Calculated properties

Q: What does optB88-vdW//rev-vdW-DF2 give for the decomposition of surface-bound NH2 to surface-bound NH and hydrogen adatom on Cu(111) (remark: not checked against measurements)?
A: The energy of reaction with all species adsorbed separately is 0.45 eV.

Q: What does optB88-vdW//rev-vdW-DF2 give for BF* dissociation to B* and F* on the Mo(321) surface (remark: not checked against measurements)?
A: The energy of reaction with all species adsorbed separately is -0.48 eV.

Task: estimate the optB88-vdW//rev-vdW-DF2 result for the dissociation step *CH3NH → *CH3 + *NH on the (0001) facet of Ti5Si3 terminated by both Si and Ti (remark: not checked against measurements; the program warned about an electronic state).
Answer: energy of reaction with all species adsorbed separately -1.96 eV

Q: What does optB88-vdW//rev-vdW-DF2 give for the reaction Ni(CH3CH(CH2)NC(CH3)NCH(CH3)CH3)(iPr-amd)* → Ni(iPr-amd)* + CH3CH(CH2)NC(CH3)NCH(CH3)CH3* on Al/Ni-terminated NiAl(110) (iPr-amd: N,N'-diisopropylacetamidinate) (remark: this method puts whole depositions too far uphill)?
A: The energy of reaction with all species adsorbed separately is -0.14 eV.

Q: What does r²SCAN+rVV10//rev-vdW-DF2 give for the reaction RuH(PF3)* → Ru(PF3)* + H* on Ru(0001) (remark: this method puts whole depositions too far uphill; a bond is so stretched that an adsorbate may be little more than its pieces; a ligand is bound by another atom than usual)?
A: The energy of reaction with all species adsorbed separately is -0.18 eV.

Task: estimate the RPBE//r²SCAN+rVV10 result for the reaction H* + H* → H2(g) (recombinative desorption) at neighbouring atoms of two dimers in one row (Si-H and Si-H) on otherwise clean Si(001)-2×1, with one As atom just under the site (2.36 nm² cell) (remark: not checked against measurements; a bare dimer is flat rather than buckled in some state).
Answer: reaction energy including product desorption 1.60 eV and reaction energy ΔE before by-product desorption, products adsorbed 2.21 eV

Task: estimate the rev-vdW-DF2 result for the elementary step CH3C(O)CHCCH2* → CH3CCHCCH2* + O* on the Si-terminated (011) surface of PtSi (axes b < a < c) (remark: not checked against measurements; the surface itself rearranges).
Answer: energy of reaction with all species adsorbed separately -0.09 eV

Q: What does RPBE//rev-vdW-DF2 give for AlH(acac)(ads) → AlH(ads) + acac(ads) on Rh(111) (acac: acetylacetonate) (remark: this method puts whole depositions too far uphill)?
A: The energy of reaction with all species adsorbed separately is 2.35 eV.